{"compound": "amorphous In2O3", "system": "O atom (bonded to 4 In at 2.08 to 2.25 Å), defect-free, quenched sample 4", "method": "r2SCAN meta-GGA", "remark": "such values missed their lab check; a learned potential made the glass", "quadrupole coupling C_Q of ¹⁷O [MHz]": -2.35, "field-gradient asymmetry η": 0.40}
{"compound": "melt-quenched amorphous InGaZnO₄ (quench rate 3 K/ps)", "system": "O atom (bonded to 3 Ga; to 2 Ga and 1 Zn without the defect; 1.46 Å from the defect) at an O vacancy (charge +2; the missing O was bonded to 3 Ga; nearest metals Ga at 1.7 Å, Ga at 2.1 Å, Ga at 2.7 Å, Ga at 2.7 Å and In at 3.3 Å)", "method": "HSE06 on r2SCAN geometries", "remark": "such values missed their lab check; a learned potential made the glass; includes a lasting rearrangement of the glass", "quadrupole coupling C_Q of ¹⁷O [MHz]": 5.51}
{"compound": "amorphous In-Ga-Zn-O (In:Ga:Zn = 3:1:2)", "system": "O atom (bonded to 2 In and 1 Ga at 1.83 to 2.21 Å), defect-free, quenched sample 4", "method": "r2SCAN meta-GGA", "remark": "such values missed their lab check; a learned potential made the glass", "quadrupole coupling C_Q of ¹⁷O [MHz]": 5.01, "field-gradient asymmetry η": 0.20}
{"compound": "amorphous In-Ga-Zn oxide (In:Ga:Zn = 1:3:2)", "system": "O atom (bonded to 1 In, 2 Ga and 1 Zn at 1.88 to 2.37 Å), defect-free, quenched sample 5", "method": "LAK on r2SCAN geometries", "remark": "such values missed their lab check; a learned potential made the glass", "quadrupole coupling C_Q of ¹⁷O [MHz]": 3.62}
{"compound": "amorphous In-Ga-Zn-O (In:Ga:Zn = 4:1:1)", "system": "O atom (bonded to 3 In and 1 Zn; 3.98 Å from the defect) at an O vacancy (charge +2; the missing O was bonded to 3 In and 1 Ga; nearest metals Ga at 1.6 Å, In at 2.1 Å, In at 2.5 Å, In at 2.8 Å and In at 3.3 Å)", "method": "LAK on r2SCAN geometries", "remark": "such values missed their lab check; a learned potential made the glass", "quadrupole coupling C_Q of ¹⁷O [MHz]": 2.14}
{"compound": "amorphous In-Ga-Zn oxide (In:Ga:Zn = 5:1:6)", "system": "O atom (bonded to 1 In and 3 Zn at 1.95 to 2.19 Å), defect-free, quenched sample 4", "method": "LAK on r2SCAN geometries", "remark": "such values missed their lab check; a learned potential made the glass", "quadrupole coupling C_Q of ¹⁷O [MHz]": -1.75}
{"compound": "amorphous In-Ga-Zn-O (In:Ga:Zn = 5:1:3)", "system": "O atom (bonded to 3 In and 1 Zn; 3.83 Å from the defect) at interstitial H (charge -1; as H on metal; nearest metals Zn at 1.7 Å, In at 1.8 Å, Zn at 2.6 Å, Zn at 3.1 Å and Ga at 3.2 Å)", "method": "HSE06 on r2SCAN geometries", "remark": "such values missed their lab check; a learned potential made the glass; usually not the lowest form at this charge", "quadrupole coupling C_Q of ¹⁷O [MHz]": -2.46}
{"compound": "amorphous ternary oxide containing indium and zinc in a mole ratio of 1 to 3", "system": "O atom (bonded to 1 In and 3 Zn; 3.38 Å from the defect) at an O vacancy (charge 0; the missing O was bonded to 3 In and 1 Zn; nearest metals In at 2.0 Å, In at 2.0 Å, In at 2.7 Å, Zn at 2.7 Å and Zn at 2.9 Å)", "method": "HSE06 on r2SCAN geometries", "remark": "such values missed their lab check; a learned potential made the glass; it may ionize in a larger cell; the sign means little, as η is near 1", "quadrupole coupling C_Q of ¹⁷O [MHz]": -2.94}
{"compound": "amorphous ternary oxide containing gallium and zinc in a mole ratio of 5 to 1", "system": "O atom (bonded to 1 Ga and 2 Zn; 2.85 Å from the defect) at an O vacancy holding one H (charge +1; as H on metal; the missing O was bonded to 3 Ga; nearest metals Ga at 1.8 Å, Ga at 2.0 Å, Ga at 2.0 Å, Zn at 3.2 Å and Ga at 3.4 Å)", "method": "HSE06 on r2SCAN geometries", "remark": "such values missed their lab check; a learned potential made the glass; includes a lasting rearrangement of the glass", "quadrupole coupling C_Q of ¹⁷O [MHz]": 5.47}
{"compound": "amorphous In-Ga-Zn-O (In:Ga:Zn = 10:1:1)", "system": "O atom (bonded to 2 In and 1 Ga; 3.03 Å from the defect) at an O vacancy holding one H (charge -1; as H on metal; the missing O was bonded to 3 In and 1 Zn; nearest metals In at 1.7 Å, In at 2.0 Å, In at 2.3 Å, In at 3.5 Å and In at 3.9 Å)", "method": "r2SCAN meta-GGA", "remark": "such values missed their lab check; a learned potential made the glass; it may ionize in a larger cell; metals trap two of the electrons, and in HSE06 such forms are almost never as stable as charge +1", "quadrupole coupling C_Q of ¹⁷O [MHz]": 4.32, "field-gradient asymmetry η": 0.43}
{"compound": "amorphous In-Ga-Zn-O (In:Ga:Zn = 2:1:1)", "system": "O atom (bonded to 2 In and 1 Ga at 1.86 to 2.08 Å), defect-free, quenched sample 1", "method": "HSE06 on r2SCAN geometries", "remark": "such values missed their lab check; a learned potential made the glass", "quadrupole coupling C_Q of ¹⁷O [MHz]": 4.62}
{"compound": "amorphous In-Ga-Zn oxide (In:Ga:Zn = 2:2:1)", "system": "O atom (bonded to 2 In and 1 Ga at 1.86 to 2.12 Å), defect-free, quenched sample 1", "method": "HSE06 on r2SCAN geometries", "remark": "such values missed their lab check; a learned potential made the glass", "quadrupole coupling C_Q of ¹⁷O [MHz]": 5.76}
{"compound": "amorphous In-Ga oxide (In:Ga = 3:1)", "system": "O atom (bonded to 3 In and 1 Ga; 3.95 Å from the defect) at interstitial H (charge -1; as H on metal; nearest metals In at 1.8 Å, In at 1.9 Å, Ga at 2.8 Å, Ga at 3.2 Å and In at 3.5 Å)", "method": "HSE06 on r2SCAN geometries", "remark": "such values missed their lab check; a learned potential made the glass; usually not the lowest form at this charge", "quadrupole coupling C_Q of ¹⁷O [MHz]": 2.55}
{"compound": "amorphous In-Ga-Zn-O (In:Ga:Zn = 4:2:3)", "system": "O atom (bonded to 1 In, 1 Ga and 1 Zn; 3.18 Å from the defect) at interstitial H (charge +1; as a hydroxyl; nearest metals Ga at 2.3 Å, Zn at 2.4 Å, Ga at 2.8 Å, In at 3.1 Å and Zn at 3.2 Å)", "method": "LAK on r2SCAN geometries", "remark": "such values missed their lab check; a learned potential made the glass", "quadrupole coupling C_Q of ¹⁷O [MHz]": 4.12}
{"compound": "amorphous In-Ga-Zn-O (In:Ga:Zn = 1:1:2)", "system": "O atom (bonded to 1 Ga and 2 Zn; to 1 In, 1 Ga and 2 Zn without the defect; 3.55 Å from the defect) at interstitial H (charge -1; as a hydroxyl; nearest metals Zn at 2.4 Å, Ga at 2.6 Å, Ga at 2.7 Å, Zn at 3.0 Å and Ga at 3.0 Å)", "method": "r2SCAN meta-GGA", "remark": "such values missed their lab check; a learned potential made the glass; metals trap two of the electrons, and in HSE06 such forms are almost never as stable as charge +1", "quadrupole coupling C_Q of ¹⁷O [MHz]": 3.58, "field-gradient asymmetry η": 0.89}
{"compound": "amorphous In-Ga oxide (In:Ga = 1:1)", "system": "O atom (bonded to 2 In and 2 Ga; 3.48 Å from the defect) at interstitial H (charge -1; as a hydroxyl; nearest metals Ga at 2.5 Å, In at 2.6 Å, Ga at 2.8 Å, In at 3.2 Å and In at 3.3 Å)", "method": "LAK on r2SCAN geometries", "remark": "such values missed their lab check; a learned potential made the glass; metals trap two of the electrons, and in HSE06 such forms are almost never as stable as charge +1", "quadrupole coupling C_Q of ¹⁷O [MHz]": 1.88}
{"compound": "amorphous In-Zn oxide (In:Zn = 1:5)", "system": "O atom (bonded to 4 Zn; 1.93 Å from the defect) at interstitial H (charge +1; as a hydroxyl; nearest metals Zn at 2.5 Å, Zn at 2.5 Å, Zn at 2.5 Å, Zn at 2.6 Å and Zn at 2.7 Å)", "method": "LAK on r2SCAN geometries", "remark": "such values missed their lab check; a learned potential made the glass", "quadrupole coupling C_Q of ¹⁷O [MHz]": -1.92}
{"compound": "amorphous ternary oxide containing indium and zinc in a mole ratio of 5 to 1", "system": "O atom (bonded to 4 In; 3.84 Å from the defect) at an O vacancy (charge 0; the missing O was bonded to 4 In; nearest metals In at 2.1 Å, In at 2.2 Å, In at 2.6 Å, In at 2.7 Å and Zn at 3.3 Å)", "method": "LAK on r2SCAN geometries", "remark": "such values missed their lab check; a learned potential made the glass; the structure isn't a minimum in HSE06", "quadrupole coupling C_Q of ¹⁷O [MHz]": -2.58}
{"compound": "amorphous In-Ga-Zn-O (In:Ga:Zn = 1:4:1)", "system": "O atom (bonded to 1 In and 2 Ga; 3.42 Å from the defect) at an O vacancy (charge +2; the missing O was bonded to 1 In and 2 Ga; nearest metals Ga at 2.4 Å, In at 2.5 Å, Ga at 2.9 Å, Ga at 2.9 Å and Ga at 3.3 Å)", "method": "HSE06 on r2SCAN geometries", "remark": "such values missed their lab check; a learned potential made the glass", "quadrupole coupling C_Q of ¹⁷O [MHz]": 5.85}
{"compound": "amorphous Ga2O3", "system": "O atom (bonded to 3 Ga at 1.85 to 2.06 Å), defect-free, quenched sample 1", "method": "LAK on r2SCAN geometries", "remark": "such values missed their lab check; a learned potential made the glass", "quadrupole coupling C_Q of ¹⁷O [MHz]": 4.99}